Simulation summary

H2_ads → 2 H_ads on Ru(10-15) (preadsorbed Cp, 2.4 nm⁻²), simulation cell of 1.69 nm² in the surface plane by harmonic transition-state theory on RPBE//rev-vdW-DF2 (remark: the search may have missed a lower arrangement of the layer) -> log10 of the backward rate constant in s⁻¹ (300 °C, per site at unit coverages) 8.4, log10 of the reaction probability per collision from the gas (300 °C, if the layer doesn't block it) -0.2
dissociation of SiI3OC(CH3)(CHC(CH3)(O))* into SiI2OC(CH3)(CHC(CH3)(O))* and I* on Si-terminated RhSi(011) (MnP structure, b < a < c setting) by harmonic transition-state theory on RPBE//rev-vdW-DF2 -> log10 of the backward rate constant in s⁻¹ (300 °C, per site at unit coverages) 0.2, log10 of the reaction probability per collision from the gas (300 °C) -6.5